First-principles data

Within DFT (PBEsol), the (11-20) facet of cadmium germanium nitride (P3m1) (8.2 Å thin film) is found to have a conduction band minimum below the vacuum level of 4.95 eV.
Zinc replacing cadmium (site 6 of 6) in Cd6S3SeTe2 (P3m1) (1-in-18 replacement) was studied in DFT (PBEsol), where its unit-cell edge length a equals 4.277 Å, its cell length c equals 21.10 Å, its ⟨d_NN⟩ (dopant site, 4-fold coordination) equals 2.435 Å and its ΔV_atom/V_atom equals -1.236 %.
Within DFT (PBEsol), the (100) surface of HfZrCu (I4mm) (6.3 Å film) is found to have a mean nearest-neighbor separation of 2.734 Å, a film thickness (nucleus to nucleus) of 4.583 Å and a separation of the closest pair of atoms of 2.654 Å.
Aluminum replacing silicon (6-fold site) in silicon nitride (I4_1/amd) (1-in-12 replacement) was studied in r2SCAN meta-GGA (remark: doubtful: the moment doesn't fit the electron count, so bands are partly filled on this k-mesh), where its theoretical maximum bandgap in the neighbourhood of the Fermi energy equals 3.655 eV and its theoretical HOMO-LUMO energy gap ΔE_HL equals 0.000 eV. Measurements on undoped Si3N4 (amorphous) find a band gap of 5.0 eV (298 K).
Within DFT (PBE), Mn substituting for Ga in wurtzite GaN (P63mc) (1 in 18) is found to have a net spin magnetisation per cell of 4 Bohr magnetons and a highest spin moment of any atom of 3.418 Bohr magnetons.
Vanadium replacing zirconium (next to 4 S and 4 Se) in a sheet of ZrSeS2 (1-in-8 replacement) was studied in WC (remark: doubtful), where its conduction band minimum below the vacuum level equals 4.84 eV.
Within DFT (PBE), the (1 1 0) facet of chalcopyrite zinc tin phosphide (I-42d) (6.0 Å thin film) is found to have a conduction band minimum below the vacuum level of 4.99 eV. In experiments on ZnSnP2 (chalcopyrite, I-42d), the electron affinity is 4.25 eV.
A two-dimensional crystal of platinum(IV) sulfide (P-3m1) (number of layers: 4) was studied in PBE+D3(BJ), where its electron effective mass equals 0.37 m₀.
Within DFT (PBEsol), a neutral phosphorus-on-gallium antisite defect (next to 4 P) in ordered GaP0.5As0.5 (F-43m) (simulation box of 32 atoms) is found to have a theoretical HOMO-LUMO energy gap ΔE_HL of 0.000 eV.
The (11-20) facet of GaAl4PAs4 (R3m) (6.0 Å thin film) was studied in PBEsol+D3(BJ)-ATM, where its conduction band minimum below the vacuum level equals 5.12 eV.
Within DFT (PBE), NiAg3 (Pm-3m) is found to have a mean carrier speed at the Fermi energy of 4.861 10⁵ m/s.
A two-dimensional crystal of BiSb3Te6 (Cm) (number of layers: 3) was studied in PBEsol+D3(BJ), where its conduction band minimum below the vacuum level equals 4.45 eV.
The (11-20) facet of Ti2CO (R-3m) (6.0 Å thin film) was studied in DFT (PBEsol), where its mean nearest-neighbor separation equals 2.029 Å, its film thickness (nucleus to nucleus) equals 4.612 Å and its separation of the closest pair of atoms equals 1.994 Å.
Within SevenNet-0 (machine-learned potential), the (1 1 0) facet of aluminum (9.9 Å thin film) is found to have an E_surf of 0.71 J m⁻². When Al (Fm-3m) is measured, the mean surface energy is 1.12 J/m².
Within DFT (PBEsol), F substituting for O (site 2 of 4) in CaZn3O4 (R3m) (6.25% F) is found to have a theoretical maximum bandgap in the neighbourhood of the Fermi energy of 0.979 eV and a theoretical HOMO-LUMO energy gap ΔE_HL of 0.000 eV.
Within DFT-LDA, Ga substituting for Si (site 3 of 6) in SiGe (P3m1) (1 in 18) is found to have a ΔE_sub of 0.35 eV.
Within r2SCAN meta-GGA, the (1 0 0) facet of PtPdGe2 (Pmn2_1) (7.4 Å thin film) is found to have an electron work function of 4.70 eV.
Within DFT (PBE), chlorine replacing oxygen in osmium trioxide (Pm-3m) (1-in-24 replacement) (remark: doubtful) is found to have a ΔE_sub of 2.15 eV.
The (1 0 0) facet of alpha-zirconium monosilicide (3.5 Å thin film) was studied in DFT (PBEsol), where its electron work function equals 3.11 eV.
Within DFT-LDA, oxygen replacing nitrogen (site 1 of 2) in orthorhombic magnesium silicon nitride (Pna2_1) (1-in-16 replacement) is found to have a theoretical maximum bandgap in the neighbourhood of the Fermi energy of 3.682 eV and a theoretical HOMO-LUMO energy gap ΔE_HL of 0.000 eV. Measurements on undoped MgSiN2 (Pna21) find a band gap of 5.6 eV (X-ray emission and absorption).
Ba2SrSi6 (C2/m) was studied in DFT (PBEsol), where its θ_D from elastic constants equals 352.4 K.
Within rev-vdW-DF2, the (0 0 1) facet of FeB-type titanium monosilicide (Pnma) (7.4 Å thin film) is found to have an electronic density of states near the Fermi level (within about 0.2 eV) of 1.028 states/eV per atom.
Bi3SbSeTe5 (Cm) was studied in PET-MAD-S 1.6 (machine-learned potential), where its bulk modulus equals 25 GPa.
Within DFT (PBEsol), a two-dimensional crystal of HfSn2Te5Se is found to have a mean nearest-neighbor separation of 2.821 Å, a distance between the outermost atomic planes of 3.974 Å, a unit-cell edge length a of 3.847 Å, a b-axis lattice constant of 21.38 Å and a mean Te–neighbor distance (3 nearest neighbors) of 2.923 Å.
A two-dimensional crystal of GeSb2Se2Te2 was studied in DFT (PBE) (remark: doubtful), where its IP equals 5.79 eV.
Within PBE+D3(BJ), a two-dimensional crystal of InGa3Te2SeS (remark: doubtful) is found to have an IP of 5.37 eV.
Within DFT (PBEsol), a neutral silver-on-zinc antisite defect in PtAgCuZn (Pmm2) (simulation box of 32 atoms) is found to have an electronic density of states near the Fermi level (within about 0.4 eV) of 0.320 states/eV per atom.
Within r2SCAN+D3(BJ), a two-dimensional crystal of ordered AlSe0.5S0.5 (P3m1) (1L) (remark: doubtful: it includes the strain energy of another functional's geometry) is found to have an enthalpy of formation of -0.88 eV atom⁻¹.
Within WC, the (10-10) facet of ordered Ge0.75Si0.25 (P6_3mc) (hydrogen-terminated film, 3.4 Å thick) is found to have a theoretical E_g of 1.89 eV.
ordered K2.5Na0.5Sb (P3m1) was studied in DFT-LDA, where its ΔH_mix relative to Na3Sb (P63/mmc) and K3Sb (P63/mmc) equals 18.10 meV atom⁻¹.
Within rev-vdW-DF2, a two-dimensional crystal of molybdenum(VI) oxide-II (P2_1/m) (number of layers: 2) is found to have a hole effective mass (harmonic mean over directions) of 1.194 m₀.
Within r2SCAN+rVV10, ordered PbS0.25Se0.75 (P4/mmm) is found to have a theoretical min. direct gap of 0.442 eV.